DFT results

We ran BLYP on rhombohedral MnPbO3 [R-3, No. 148] (remark: doubtful: it includes the strain energy of another functional's geometry) and found that its formation enthalpy is -1.62 eV per atom.

When monoclinic Al4Se3S2 [C2/m, No. 12] is calculated with r2SCAN-L, the formation enthalpy is -0.78 eV per atom.

When monoclinic Mg2SiGeN4 [Pc, No. 7] is calculated with DFT (LDA) (remark: doubtful: it includes the strain energy of another functional's geometry), the formation enthalpy is -1.20 eV per atom.

We ran r2SCAN+rVV10 on monoclinic Ca2O2Br2Cl [Cm, No. 8] and found that its formation enthalpy is -2.04 eV per atom.

We ran DFT (LDA) on rhombohedral CoNiSn4 [R-3m, No. 166] (remark: doubtful: it includes the strain energy of another functional's geometry) and found that its formation enthalpy is -0.21 eV per atom.

When rhombohedral Sn3Ge3Si4 [R3m, No. 160] is calculated with DFT-HSE06, the formation enthalpy is 0.12 eV per atom.

We ran DFT-HSE06 on tetragonal KInCl4 [I-4, No. 82] (remark: doubtful: it relaxed to a cell whose proportions differ from the given one's by over 8%) and found that its formation enthalpy is -1.53 eV per atom.

We ran DFT-PBEsol on CsRb2Br3F6 [C2/m] and found that its formation enthalpy is -1.84 eV per atom.

When hexagonal PtAgZn6 [P-6m2, No. 187] is calculated with PET-OMAD-S (machine-learned potential), the formation enthalpy is -0.23 eV per atom.

When Zr2LiAu [P4/mmm] is calculated with DFT-r2SCAN, the formation enthalpy is -0.20 eV per atom.

We ran DFT-r2SCAN on tetragonal La2PdZnAs2O2 [P-4m2, No. 115] and found that its formation enthalpy is -2.03 eV per atom.

When monoclinic Sr2Ta2O7 [C2/m, No. 12] is calculated with DFT-HSE06, the formation enthalpy is -3.08 eV per atom.

When monoclinic K3BrCl2F6 [C2/m, No. 12] is calculated with DFT-HSE06, the formation enthalpy is -1.75 eV per atom.

When K6O2S [P-31m] is calculated with DFT (LDA), the formation enthalpy is -1.21 eV per atom.

We ran rev-vdW-DF2 on YSc3Al4Pb4 [Cm] (remark: doubtful: it includes the strain energy of another functional's geometry) and found that its formation enthalpy is -0.22 eV per atom.

We ran DFT (LDA) on orthorhombic Ta2NbMoS8 [Pmm2, No. 25] (remark: doubtful: it includes the strain energy of another functional's geometry) and found that its formation enthalpy is -1.16 eV per atom.